Calculated properties

Formula, Space group, System, Method, Remark, Result
La4Rh3, I-43d, (321) surface, r2SCAN+rVV10, perhaps lowered by a distortion, γ_surf 1.13 J m-2
La₂YSi₂, P4/mbm, -, r²SCAN, -, ΔHf -0.76 eV per atom
(110)-oriented KTl₃Cr₂V₂Cl₁₀F₂ surface, P1, -, r²SCAN, perhaps lowered by a distortion, γ_surf 0.38 J m-2
Chevrel-phase ThMo₆S₈, -, -, r²SCAN, -, crystal density 6.42 g/cm3; decomposition energy (negative if stable) -29 meV per atom; cohesive energy Ec 5.33 eV per atom